[optB88-vdW//rev-vdW-DF2] surface step cyclo[CH(SiCl2)CHCHCHCH]* → (Cp)* + SiCl2* on the Si-terminated C54-TiSi2(111) surface (remark: not checked against measurements; the surface itself rearranges): ΔE_r (each adsorbed species calculated separately) = -0.11 eV
[r²SCAN+rVV10] a-TiO2 (4.1 OH/nm²), reaction SiMe2(NMe2)2 → SiMe2(NMe2)* + NMe2* (SiMe2(NMe2)2 = bis(dimethylamino)dimethylsilane), 1.46 nm² surface unit cell (remark: one patch of a glass that a learned potential made): d_TS(Si–O) of the bond formed in the reaction = 1.78 Å, d_TS(N–Ti) of the bond formed in the reaction = 2.05 Å, d_TS(Si–N) of the bond cleaved in the reaction = 2.49 Å, lower bound on the imaginary frequency of the transition state = 186 cm^-1
[ωB97M-V//ωB97X-D3(BJ)] gaseous AlMe2(SiCl3), name: dimethyl(trichlorosilyl)aluminium: Al 3p component of the MO hosting the attached electron after geometry relaxation of the anion = 54 %, Al 3s component of the MO hosting the attached electron after geometry relaxation of the anion = 16 %, H 1s component of the MO hosting the attached electron after geometry relaxation of the anion = 5 %, C 2p component of the MO hosting the attached electron after geometry relaxation of the anion = 4 %, Cl 3p component of the MO hosting the attached electron after geometry relaxation of the anion = 4 %, added-electron orbital character not attributable to occupied free-atom shells (geometry-optimized anion) = 9 %
[DFT-PBEsol] one Mo adatom on H/Si(100)-(2×1) with H–Si–Si–H dimers (remark: the same calculation in r2SCAN+rVV10 missed its lab check on barriers; the adatom is metastable, as it's lower once it enters or rearranges the surface; it may sink or react before it hops; it lies within the top layers, so is no ordinary adatom; assumes that the spin changes freely along the path): surface migration energy by the hopping mechanism, easiest direction = 1.470 eV
[PBEsol ΔSCF on r²SCAN geometries] monoclinic hafnium(IV) oxide, Si(Hf)-H(i) complex, charge -1, atom: Si with 1 H at 1.40 Å and 3 O at 1.63 to 1.66 Å, part of the defect (remark: such values missed their lab check; the frozen core may make Si's shifts 10 to 20% too large): Si 2p core-level binding energy shift relative to substitutional Si on the Hf site in charge state 0 = -1.57 eV
[r²SCAN+rVV10] unsupported 6-cation-layer ZrO2 (100) slab cleaved from the monoclinic P21/c phase, 1 × (O → 2 F) per face per cell, cell area 28 Å² (remark: not checked against measurements): percent change in the distance between cation planes 1 and 2 with respect to the bulk (counting inward from each surface and averaging the two) = 0.9 %, percent change in the distance between cation planes 2 and 3 with respect to the bulk (counting inward from each surface and averaging the two) = 0.1 %, percent change in the distance between cation planes 3 and 4 with respect to the bulk (counting inward from each surface and averaging the two) = -0.2 %
[DFT-r2SCAN] ZrTi2H4 [Fd-3m], r2SCAN structure (remark: its Fermi surface is small, so slight doping could change this greatly): ⟨v_F⟩ = 3.03 ×10⁵ m/s
[DFT-HSE06] Si-for-Mo substitution in a freestanding 2H-phase MoTe2 monolayer (remark: not checked against measurements): formation energy when neutral (from diamond-structure Si and bcc Mo) = 3.09 eV
[r²SCAN+rVV10] clean GaAs(111)A-(2×2) surface, neutral Si atom on Ga's site, surface cell area 1.66 nm²: Bader charge of the Si atom (in the top atomic layer) = 0.71 e, Bader charge of the Si atom (in the third atomic layer) = 1.10 e, Bader charge of the Si atom (in the fifth atomic layer) = 1.21 e
[harmonic transition-state theory on r²SCAN+rVV10//rev-vdW-DF2] surface dissociation step CH3C(CH3)N* + * → CH3C(CH2)N* + H* on Co/Si-terminated CoSi(100) (remark: the same calculation in rev-vdW-DF2 missed its lab check on barriers; the slab's lower magnetic state isn't used): 200 °C forward rate constant, log10(k/s⁻¹) = 2.0, 300 °C forward rate constant, log10(k/s⁻¹) = 3.7, 400 °C forward rate constant, log10(k/s⁻¹) = 4.9
[PBE0-D3(BJ)//ωB97X-D3(BJ)] gas-phase dissociative ionization e⁻ + HiPr-amd → (CH3)2CHNC(CH3)NH⁺ (rearranged) + iPr + 2 e⁻, parent molecule: N,N'-diisopropylacetamidine: thermochemical threshold E_th(0 K) = 8.97 eV
[HSE06 on r²SCAN geometries] amorphous multicomponent oxide with In, Ga and Zn cations in a mole ratio of 5:1:3, O atom (bonded to 2 In, 1 Ga and 1 Zn; to 3 In and 1 Ga without the defect; 3.68 Å from the defect) at an O vacancy holding two H (charge +2; as one H on metal and a hydroxyl; the missing O was bonded to 3 In and 1 Zn; nearest metals In at 2.1 Å, In at 2.1 Å, In at 2.6 Å, Zn at 2.7 Å and In at 3.6 Å) (remark: such values missed their lab check; a learned potential made the glass; includes a lasting rearrangement of the glass): C_Q(¹⁷O) = 3.62 MHz
[transition-state theory on optB88-vdW//r²SCAN+rVV10] amorphous SiO2 with 4.1 OH per nm², reaction Ru(tmm)(CO)3 → Ru(tmm)(CO)2* + CO (Ru(tmm)(CO)3 = tricarbonyl(trimethylenemethane)ruthenium) at a full inhibitor layer of CF3COOH (bound by CF3COOH + OH* → C2O2F3* + H2O; 3.4 per nm²), less one molecule per cell,, 1.45 nm² cell, gas at 10 Pa (remark: not checked against measurements; an unconfirmed saddle; one patch of a glass that a learned potential made; the slab has a lower form; with estimated vibrations): log10 of the net rate per site in s⁻¹ at 150 °C, for this reaction in the absence of competing ones = -13.8, log10 of the net rate per site in s⁻¹ at 250 °C, for this reaction in the absence of competing ones = -11.5, log10 of the net rate per site in s⁻¹ at 350 °C, for this reaction in the absence of competing ones = -9.9
[PBEsol (partly with r²SCAN force constants) + T-matrix] 4H-carborundum, Pt(Si) defect, 4H polytype, +2 charge state at the silicon h site (remark: not checked against measurements; the defect's scattering is probably a little low; a weak resonance can come from the cell's size; from a small supercell, whose images affect the defect strongly): resonance frequency for phonon scattering = 3.1 THz
[optB88-vdW//rev-vdW-DF2] dissociation of adsorbed Al(CH3)2ClI into Al(CH3)2I* and Cl* on Al-terminated Al3Ta(110) (remark: the same calculation in rev-vdW-DF2 missed its lab check; an earlier saddle may be higher): intrinsic activation energy of the surface step, from the adsorbed reactant = 0.55 eV
[optB86b-vdW] a parallel bilayer of SnS2 midway between AbC AbC and AbC BcA stacking, sites lettered from the bottom, anions in capitals (remark: not checked against measurements; sensitive to the choice of valence shells): relative energy with respect to AbC AbC stacking = 24.40 meV per unit cell, vertical distance between the nearest atomic planes of adjacent layers = 3.116 Å
[rev-vdW-DF2] reaction AlH2(EtCp)* → AlH2* + (EtCp)* on Al-terminated RuAl(100): Al–C distance in the transition state, breaking bond = 2.73 Å, imaginary frequency of the transition state (magnitude, rigid slab) = 64 cm^-1, q_ads(TS), net Bader charge = -0.88 e, ZPE correction to E_a,fwd = -0.09 eV
[optB88-vdW//rev-vdW-DF2] CH3NH2* → CH3* + NH2* on Co/Si-terminated CoSi2(110) (remark: not checked against measurements): ΔE_r (each adsorbed species calculated separately) = -0.71 eV
[rev-vdW-DF2] the reaction CH2OH* → HCHO* + H* on Mo(321) (remark: not checked against measurements): ΔE_r (each adsorbed species calculated separately) = -1.25 eV
[rev-vdW-DF2] the reaction CNH* → CN* + H* on Al/Ir-terminated IrAl(110) (remark: this method missed its lab check): intrinsic activation energy of the surface step, from the adsorbed reactant = 0.95 eV
[harmonic transition-state theory on rev-vdW-DF2] reaction Ir(EtCp)(cod)* → Ir(cyclo[C(CHCH3)CHCHCHCH])(cod)* + H* on Ir(111), cod: 1,5-cyclooctadiene (remark: this method missed its lab check on barriers): 200 °C forward rate constant, log10(k/s⁻¹) = 8.8, 300 °C forward rate constant, log10(k/s⁻¹) = 9.5, 400 °C forward rate constant, log10(k/s⁻¹) = 9.9, log10 of the reverse rate coefficient in s⁻¹ per surface site at 300 °C, for unit coverages of the reacting species = -15.6, log10 of the reactive sticking coefficient at 300 °C = 0.0
[LC-ωPBE-D3(BJ)/SMD//B3LYP-D4] aqueous In-O scission with HF as the etching species (InF2(H2O)-OIn(OH)2(H2O) cluster for In2O3), microsolvated by 3 extra waters, 1 mol/L etchant, metal binds the entering ligand first (remark: this method missed its lab check; the change with temperature is unreliable; the metal has fewer neighbors than in many solids, so may react far more easily than its film; the metal may hold too few waters; ωB97M-V's barriers on metals are below measured ones; forms with a further bridge, which can be much lower, were left out): log10 k (Eyring, per bond, k in s⁻¹, 80 °C, 1 M etchant) = 5.5
[LAK on r²SCAN geometries] a-GaZnO (Ga:Zn = 1:5), Ga atom (bonded to 4 O at 1.77 to 1.93 Å), pristine, quenched model 2 (remark: such values missed their lab check; a learned potential made the glass; the sign means little, as η is near 1): ⁷¹Ga quadrupole coupling constant (C_Q) = 28.4 MHz
[r²SCAN+rVV10] rearranged, initially bare β-Ga2O3(010) with 5.1 O/nm² each replaced by 2 Cl, surface unit cell of 1.37 nm² (remark: a rebuilt layer, which a real surface needn't reach): shift of the vacuum level from the unmodified surface, relative to the potential deep in the slab = 0.22 eV
[ωB97M-V//ωB97X-D3(BJ)] gaseous TiCl2Br⁻, triplet, anion of: bromodichlorotitanium (remark: the singlet is spin-contaminated, so the true gap is probably about twice this): S–T gap E_singlet − E_triplet (without ZPVE) = 0.28 eV
[LDA on r²SCAN geometries] metallic silver [Fm-3m, cubic], 1/2[110](001) slip (remark: not checked against measurements): unstable stacking energy, atoms relaxed only perpendicular to the fault plane = 569 mJ/m²
[a collision-limit estimate on CCSD(T)//PBE0-D3(BJ)] gas-phase reaction Sb(tBu)Cl2 → SbCl2 + tBu (remark: not checked against measurements): log10 of the upper limit to the high-pressure-limit rate constant (s⁻¹) at 200 °C = -5.3, log10 of the upper limit to the high-pressure-limit rate constant (s⁻¹) at 300 °C = -0.9, log10 of the upper limit to the high-pressure-limit rate constant (s⁻¹) at 400 °C = 2.2
[r²SCAN-D4//ωB97X-D3(BJ)] gas-phase dissociation Si(OMe)2(OiPr) → Si(OMe)(OiPr) + OCH3 (remark: not checked against measurements): bond cleavage energy at 0 K = 2.89 eV
[B2GP-PLYP-D3(BJ)//ωB97X-D3(BJ)] gas-phase dissociative ionization e⁻ + MoO2Cl(OMe) → MoO2(OMe) + Cl⁺ + 2 e⁻ (remark: not checked against measurements): thermochemical threshold E_th(0 K) = 17.33 eV
[scalar-relativistic r²SCAN] calcium–barium neutral-atom pair in isolation, lowest electronic state found, relative to the separated-atom limit (remark: not checked against measurements; the basis may hold a barely bound electron too tightly): energy relative to the separated atoms at R = 0.6 Å = 1053.0 eV
[DFT (LDA)] Zn-Ta co-doped h-BN-like AlN (4.17% Zn, 2.08% Ta of cation sites), constrained to be planar, fully relaxed Al45Zn2TaN48 supercell, one special quasi-random structure (remark: not checked against measurements): a-axis lattice parameter = 3.286 Å, unit-cell parameter c = 4.141 Å
[r²SCAN with HSE06 band edges] ordered Sc0.125Al0.875N [Cm, monoclinic], Si(Al) defect, chemically ordered alloy, 4b site, 4 N neighbors, mean bond length 1.89 Å (remark: a further charge may be stable; this method missed its lab check): maximum stable charge state = 1 e, lower limit of the stable charge states = 0.00 e